Simulation summary

ScAl₃ (100) [Pm3̄m]/AlSb (110) [F4̄3m], fit 2 | r²SCAN+rVV10 (remark: this method failed a lab check: work of separation) | work of separation W_sep 1.20 J/m2
Sn (110) [I4₁/amd]/Ag (100) [Fm3̄m], fit 3 | r²SCAN+rVV10 | work of separation W_sep 1.58 J/m2 | shortest distance across the interface 2.68 Å | contact potential difference 0.251 eV
Hf₂Si (001) [I4/mcm]/TiW (100) [Fd3̄m] [bcc (100)] | r²SCAN+rVV10 | work of separation W_sep 4.76 J/m2 | shortest distance across the interface 2.54 Å | contact potential difference 1.03 eV
Na (110) [Im3̄m]/Ba₃GeO (010) [Pnma] | r²SCAN+rVV10 (remark: this method failed a lab check: work of separation) | work of separation W_sep 0.567 J/m2
InP (110) [F4̄3m]/LaOF (100) [P4/nmm] | r²SCAN+rVV10 | work of separation W_sep 1.22 J/m2 | shortest distance across the interface 2.18 Å | interface dipole Δ 2.57 eV
YSi₂ (001) [I4₁/amd]/Cu (111) [Fm3̄m], fit 4 | r²SCAN+rVV10 | work of separation W_sep 2.62 J/m2 | shortest distance across the interface 2.18 Å | contact potential difference -0.374 eV
Sn (100) [I4₁/amd]/CaTi₂O₄ (001) [Cmcm] | r²SCAN+rVV10 | work of separation W_sep 1.37 J/m2 | shortest distance across the interface 3.23 Å | contact potential difference 1.29 eV
Nb(110) on ZrN(001) (rock salt structure) | r²SCAN+rVV10 | work of separation W_sep 3.17 J/m2 | interfacial work of adhesion (bounded above by 2γ of the metal) 3.17 J/m2 | wetting angle 73.8 ° | interlayer distance at the interface 2.21 Å
SrO₂ (001) [I4/mmm]/InP (110) [F4̄3m] | r²SCAN+rVV10 | work of separation W_sep 0.793 J/m2 | shortest distance across the interface 1.57 Å | interface dipole Δ -0.936 eV
Au (110) [Fm3̄m]/Ba₃W₂O₉ (011̄2) [R3̄c] | r²SCAN+rVV10 (remark: this method failed a lab check: work of separation) | work of separation W_sep 0.604 J/m2
Fm-3m MgO(100) on F-43m TbNiSb(110), fit 3 | r²SCAN+rVV10 | work of separation W_sep 0.697 J/m2 | shortest distance across the interface 2.37 Å | interface dipole Δ -1.23 eV
BaSe (100) [Fm3̄m]/Mg₂Ge (110) [Fm3̄m] | r²SCAN+rVV10 | work of separation W_sep 0.512 J/m2 | shortest distance across the interface 2.73 Å | interface dipole Δ -1.22 eV
RuAl (100) [Pm3̄m]/Cu₂HgGeS₄ (110) [I4̄2m] | r²SCAN+rVV10 (remark: this method failed a lab check: work of separation) | work of separation W_sep 3.29 J/m2
SrMoO₄ (001) [I4₁/a]/NaCl (100) [Fm3̄m] | r²SCAN+rVV10 | work of separation W_sep 0.613 J/m2 | shortest distance across the interface 2.26 Å | interface dipole Δ 0.689 eV
Ni₃Sn₄ (201̄) [C2/m]/Ga (111) [Cmce] | r²SCAN+rVV10 | work of separation W_sep 2.16 J/m2 | shortest distance across the interface 2.34 Å | contact potential difference 0.0482 eV
AuSn₄ (001) [Ccce]/Sb₂Te₃ (0001) [R3̄m] | r²SCAN+rVV10 (remark: this method failed a lab check: work of separation) | work of separation W_sep 0.394 J/m2